DFT results

CdZnO₂ in P3m1, using the MgZnO₂ cell parameters / revPBE+D3 / computed minimum vertical band gap 0.212 eV